First-principles data

DFT (r2SCAN) run on TlNbS2 (space group P-6m2) finished: ratio of the second-greatest to the greatest of the three principal plasma energies = 1, share of sunlight that a flat surface absorbs = 61 %, transmittance of daylight through a film 200 nm thick = 0.00 %, plasmonic quality −ε1/ε2 at 555 nm = 0.00, reflectance at 555 nm = 36 %, contrast of the reflectance between polarisations at 555 nm = 13 points
DFT (r2SCAN) run on Pd7Se2 (space group P21/c) finished: ratio of the second-greatest to the greatest of the three principal plasma energies = 0.98, share of sunlight that a flat surface absorbs = 43 %, transmittance of daylight through a film 10 nm thick = 27 %, plasmonic quality −ε1/ε2 at 633 nm = 0.06, reflectance at 633 nm = 53 %, contrast of the reflectance between polarisations at 633 nm = 3 points
DFT (r2SCAN) run on LaPd6Cu6 (space group Immm) finished: ratio of the second-greatest to the greatest of the three principal plasma energies = 0.87, share of sunlight that a flat surface absorbs = 39 %, transmittance of daylight through a film 10 nm thick = 26 %, plasmonic quality −ε1/ε2 at 633 nm = 0.24, reflectance at 633 nm = 58 %, contrast of the reflectance between polarisations at 633 nm = 5 points
DFT (r2SCAN) run on MnGaAl (space group Amm2) finished: ratio of the second-greatest to the greatest of the three principal plasma energies = 0.87, share of sunlight that a flat surface absorbs = 51 %, transmittance of daylight through a film 10 nm thick = 32.7 %, plasmonic quality −ε1/ε2 at 555 nm = 0.00, reflectance at 555 nm = 42 %, contrast of the reflectance between polarisations at 555 nm = 4 points
r2SCAN+rVV10 run on Hf3SiC (space group Cmcm) finished: ratio of the second-greatest to the greatest of the three principal plasma energies = 0.61, share of sunlight that a flat surface absorbs = 50 %, transmittance of daylight through a film 10 nm thick = 31 %, plasmonic quality −ε1/ε2 at 633 nm = 0.00, reflectance at 633 nm = 44 %, contrast of the reflectance between polarisations at 633 nm = 5 points
r2SCAN+rVV10 run on Ni3GeS (space group Pmc21) finished: ratio of the second-greatest to the greatest of the three principal plasma energies = 0.77, share of sunlight that a flat surface absorbs = 43 %, transmittance of daylight through a film 10 nm thick = 24 %, plasmonic quality −ε1/ε2 at 633 nm = 0.04, reflectance at 633 nm = 54 %, contrast of the reflectance between polarisations at 633 nm = 10 points
DFT (r2SCAN) run on Sm2RhCu (space group P21/m) finished: ratio of the second-greatest to the greatest of the three principal plasma energies = 0.93, share of sunlight that a flat surface absorbs = 43 %, transmittance of daylight through a film 10 nm thick = 24 %, plasmonic quality −ε1/ε2 at 350 nm = 0.358, reflectance at 350 nm = 53 %, contrast of the reflectance between polarisations at 350 nm = 5 points
DFT (r2SCAN) run on ZnMn2Te4 (space group Fd-3m) finished: ratio of the second-greatest to the greatest of the three principal plasma energies = 1, share of sunlight that a flat surface absorbs = 60 %, transmittance of daylight through a film 10 nm thick = 54 %, plasmonic quality −ε1/ε2 at 532 nm = 0.00, reflectance at 532 nm = 28 %, contrast of the reflectance between polarisations at 532 nm = 0 points
DFT (r2SCAN) run on FeCo2B (space group Pnma) finished: ratio of the second-greatest to the greatest of the three principal plasma energies = 0.99, share of sunlight that a flat surface absorbs = 38 %, transmittance of daylight through a film 10 nm thick = 18 %, plasmonic quality −ε1/ε2 at 633 nm = 0.11, reflectance at 633 nm = 61 %, contrast of the reflectance between polarisations at 633 nm = 1 points
DFT (r2SCAN) run on U2Co3Si (space group P63/mmc) finished: ratio of the second-greatest to the greatest of the three principal plasma energies = 0.57, share of sunlight that a flat surface absorbs = 38 %, transmittance of daylight through a film 10 nm thick = 13 %, plasmonic quality −ε1/ε2 at 633 nm = 0.00, reflectance at 633 nm = 63 %, contrast of the reflectance between polarisations at 633 nm = 4 points
DFT (r2SCAN) run on Nd2Ga2Ge (space group Cmcm) finished: ratio of the second-greatest to the greatest of the three principal plasma energies = 0.80, share of sunlight that a flat surface absorbs = 52 %, transmittance of daylight through a film 10 nm thick = 27 %, plasmonic quality −ε1/ε2 at 633 nm = 0.00, reflectance at 633 nm = 43 %, contrast of the reflectance between polarisations at 633 nm = 4 points
DFT (r2SCAN) run on ZrFe4Al (space group F-43m) finished: ratio of the second-greatest to the greatest of the three principal plasma energies = 1, share of sunlight that a flat surface absorbs = 40 %, transmittance of daylight through a film 10 nm thick = 21 %, plasmonic quality −ε1/ε2 at 633 nm = 0.00, reflectance at 633 nm = 57 %, contrast of the reflectance between polarisations at 633 nm = 0 points
DFT (r2SCAN) run on antiperovskite Fe3NiN finished: ratio of the second-greatest to the greatest of the three principal plasma energies = 1, share of sunlight that a flat surface absorbs = 47 %, transmittance of daylight through a film 200 nm thick = 0.00 %, plasmonic quality −ε1/ε2 at 555 nm = 0.00, reflectance at 555 nm = 47 %, contrast of the reflectance between polarisations at 555 nm = 0 points
r2SCAN+rVV10 run on InSnBi (space group Pnma) finished: ratio of the second-greatest to the greatest of the three principal plasma energies = 0.90, share of sunlight that a flat surface absorbs = 18 %, transmittance of daylight through a film 200 nm thick = 0.00 %, plasmonic quality −ε1/ε2 at 555 nm = 1.35, reflectance at 555 nm = 81 %, contrast of the reflectance between polarisations at 555 nm = 1 points
DFT (r2SCAN) run on FeSiB (space group C2/m) finished: ratio of the second-greatest to the greatest of the three principal plasma energies = 0.48, share of sunlight that a flat surface absorbs = 52 %, transmittance of daylight through a film 10 nm thick = 19 %, plasmonic quality −ε1/ε2 at 633 nm = 0.00, reflectance at 633 nm = 50 %, contrast of the reflectance between polarisations at 633 nm = 0 points
DFT (r2SCAN) run on Cu5Sn2 (space group Cmcm) finished: ratio of the second-greatest to the greatest of the three principal plasma energies = 0.99, share of sunlight that a flat surface absorbs = 20 %, transmittance of daylight through a film 200 nm thick = 0.00 %, plasmonic quality −ε1/ε2 at 555 nm = 0.81, reflectance at 555 nm = 65 %, contrast of the reflectance between polarisations at 555 nm = 10 points